Formula & Space group & Functional & Remark & Result \\
\hline
tetragonal BaSrZn & I4mm & r2SCAN & metallic, and in good metals electrons carry most of the heat & Pugh's ratio B/G 1.44; longitudinal speed of sound 2.82 km s⁻¹; transverse sound velocity 1.69 km s⁻¹; Debye-averaged speed of sound 1.87 km s⁻¹; Debye temperature θ$_D$ 162 K; κ$_L$,min 0.29 W/mK \\
hexagonal Sc$_2$BiSb & P6$_3$/mmc & r2SCAN+rVV10 & - & unscreened intraband plasma energy 2.39 eV; lowest of the three principal unscreened plasma energies 2.13 eV; energy of the lowest plasmon mode 15.55 eV; solar absorptance α$_s$ (opaque) 55 %; visible transmittance T$_{vis}$ at a film thickness of 10 nm 24 %; bandwidth of hyperbolic dispersion 0.00 eV \\